ordered Mg$_2$Si$_{0.25}$Ge$_{0.75}$ (space group #221), neutral vacant Ge site, periodic cell with 24 atoms
functional: LDA
calculated HOMO-LUMO gap: 0.000 eV

ordered Sn$_{0.25}$Ge$_{0.75}$S$_{0.5}$Te$_{0.5}$ (space group #6)
functional: MS-PBEl
calculated HOMO-LUMO gap: 0.163 eV

Pb4Cd3SeTe6 (space group C2/m), Sn substituting for Pb (next to 2 Se and 4 Te), 25% Sn
functional: PBEsol
calculated HOMO-LUMO gap: 0.000 eV

behoite (BeH$_2$O$_2$), Au at the Be position, 1 of 8 replaced
functional: M06-2X
calculated HOMO-LUMO gap: 5.338 eV
total spin magnetic moment of the cell: 1 Bohr magnetons
maximum site-projected spin moment: 0.575 Bohr magnetons

MnTl$_2$SiSe$_4$ (space group #121), neutral vacant Si site, periodic cell with 32 atoms
functional: HSE06
remark: not the ground state
calculated HOMO-LUMO gap: 0.000 eV
total spin magnetic moment of the cell: 16 Bohr magnetons
maximum site-projected spin moment: 4.416 Bohr magnetons

ordered W$_{0.2}$Mo$_{0.8}$S$_{1.6}$Se$_{0.4}$ (space group #8), Re at the Mo position (site 3 of 4), 1 of 12 replaced
functional: HSE06+D3(BJ)
remark: doubtful: the moment doesn't fit the electron count, so bands are partly filled on this k-mesh
calculated HOMO-LUMO gap: 0.000 eV
total spin magnetic moment of the cell: 0.778 Bohr magnetons
maximum site-projected spin moment: 0.224 Bohr magnetons

AlGa$_3$In$_2$Sb$_6$ (space group #6), neutral Sb self-interstitial, periodic cell with 24 atoms
functional: PBEsol
calculated HOMO-LUMO gap: 0.000 eV

ordered InP$_{0.125}$As$_{0.875}$ (space group #38), Hg at the In position (site 3 of 5), 1 of 16 replaced
functional: BEEF-vdW
calculated HOMO-LUMO gap: 0.000 eV

ScAs$_3$S$_6$ (space group #11), Sn at the As position (site 1 of 3), 1 of 12 replaced
functional: HSE06+D3(BJ)
calculated HOMO-LUMO gap: 0.000 eV

Cs$_3$Cl$_2$Br (space group #164), Se at the Br position, 1 of 4 replaced
functional: DD-RSH-CAM
calculated HOMO-LUMO gap: 3.734 eV
total spin magnetic moment of the cell: 1 Bohr magnetons
maximum site-projected spin moment: 0.541 Bohr magnetons

Ca$_6$S$_5$ (space group #12), Sb at the S position (site 3 of 3), 1 of 15 replaced
functional: PBEsol
calculated HOMO-LUMO gap: 0.000 eV

ordered Sn$_{0.1875}$Ge$_{0.4375}$Si$_{0.375}$ (space group #8)
functional: HSE06
calculated HOMO-LUMO gap: 0.085 eV